compound  case  method  remark  result
nitrogen incorporated in place of oxygen in an amorphous In-Zn-O network (In-to-Zn ratio of 1 to 3)  site: O, original first shell: 3 Zn at 1.95/1.98/2.01 Å + 1 In at 2.22 Å  HSE  a learned potential made the glass; not checked against measurements, and a related check on crystals missed; one site in one model  V_O filling energy per ½N2 (charge 0 vacant, -1 occupied, ε_F at the CBM, negative if energy is released) -0.35 eV; V_O filling energy per ½N2 (charge +2 vacant, -1 occupied, ε_F at the CBM, negative if energy is released) -1.30 eV
tetragonal (P42/nmc) ZrO2 with Gd on 3.12% of the cation sites, Ga on 3.12% of the cation sites and compensating vacancies on 1.56% of the O sites  stress-free, one quasi-random Zr30GdGaO63 cell  r2SCAN+rVV10  not checked against measurements  polycrystalline bulk modulus in the Hill approximation 191 GPa; modulus of rigidity (Hill average) 73 GPa
reaction WF2(NH2)(g) + e⁻ → WF(NH2)⁺(g) + F⁻(g) + e⁻  -  ωB97M-V//ωB97X-D3(BJ)  not checked against measurements; a ground state's spin is unsure  E_th (thermochemical, 0 K) 9.98 eV
diamond cubic Si  substitutional selenium dopant (SeSi), q = +2, no scattering by free electrons or holes  HSE06 (partly with r2SCAN force constants) + T-matrix and Boltzmann transport  the same calculation in r2SCAN missed its lab check on dopants that give free carriers; from a small supercell, whose images affect the defect strongly  300 K lattice thermal conductivity at a defect density of 1E17 cm-3 174 W/mK; 300 K lattice thermal conductivity at a defect density of 1E18 cm-3 171 W/mK; lattice thermal conductivity at 300 K for a defect concentration of 1 × 10¹⁹ cm⁻³ 151 W/mK; 300 K lattice thermal conductivity at a defect density of 1E20 cm-3 93.9 W/mK; phonon heat conductivity for 1 × 10²¹ defects per cubic centimeter at 300 K 37.9 W/mK